Computed values

clean Ge(100)-p(2×2) buckled-dimer surface after addition of 12.5 F atoms per nm², recoil ejection of F from the surface, F recoil perpendicular to and away from the surface, outermost site, 1 F–Ge surface bond, cell area 1.28 nm², 0 K
functional: DFT-r2SCAN
remark: this method missed its lab check on differences between elements' cohesive energies
ΔE for removal of neutral F to infinity (all atoms frozen): 4.91 eV

2×1 reconstructed Si0.5Ge0.5(100) surface, each dimer atom bearing one H, with O added at a density of 1.6 per square nanometre, recoil ejection of SiH from the surface, outward normal recoil of the whole SiH group, 2 Si-Ge and 1 Si-O bonds to the surface, Si 1.36 Å below the highest atom, 1.22 nm² cell at 0 K
functional: PBEsol on r2SCAN geometries
remark: not checked against measurements
energy cost of removing a neutral SiH group with both fragment and surface held rigid: 7.97 eV

2D MoS2 (one layer) with added F at 1.4 nm⁻², recoil ejection of SF2 from the surface, center-of-mass impulse on SF2 along the outward normal, with its S atom 1.35 Å below the highest atom and 3 S-Mo bonds to the substrate, cell area 1.40 nm², T = 0 K
functional: RPBE on r2SCAN geometries
remark: not checked against measurements
energy cost of removing a neutral SF2 group with both fragment and surface held rigid: 1.71 eV

initially bare MgO(100), with O replaced by 2 Cl at 0.7 per nm², recoil ejection of Mg from the surface, 0 K, 1.41 nm² cell, Mg kicked outward along the normal, 4 Mg-O and 1 Mg-Cl bonds to the surface, 2.45 Å below the topmost atom
functional: HSE06 on r2SCAN geometries
remark: not checked against measurements
ΔE for removal of neutral Mg to infinity (all atoms frozen): 10.59 eV